DFT results

formula & space group & system & functional & result \\
\hline
ordered Mg₀.₄Zn₀.₆O & Cm & (001) biaxial strain, ε∥ = -1.5%, ε⊥ = 0 & r2SCAN meta-GGA & mean nearest-neighbor separation 1.946 Å; minimum first-shell distance around Mg 1.936 Å; longest Mg–neighbour distance in the first coordination sphere 1.947 Å \\
Pt₃NiGeSi₃ & Pm & +0.75% shear, axes [001] and [010] & DFT (PBE) & D(E) averaged from about 0.2 eV below to about 0.2 eV above EF 0.281 states/eV per atom \\
Ru5Ni & P-6m2 & - & optB88-vdW & D(E) averaged from about 0.2 eV below to about 0.2 eV above EF 0.956 states/eV per atom \\
PbSb₂Te₄ & R3̄m & - & PBEsol0 & computed Eg (direct) 1.032 eV \\